First-principles data

| Compound | Space group | Case | Method | Remark | Result |
|---|---|---|---|---|---|
| CoTa₂ | I4/mcm | (1 0 0) facet, 9.1 Å film | DFT (r2SCAN) | - | average nearest-neighbor distance ⟨d_NN⟩ 2.506 Å; extent of the slab's atomic coordinates along the surface normal 7.590 Å; shortest nearest-neighbor distance 2.427 Å |
| Ba₆PtSb₂ | P31m | substitutional Pb on the Sb site (PbSb), 1 in 6 | hybrid DFT (HSE06) | doubtful: it includes the strain energy of another functional's geometry | substitution energy 1.04 eV |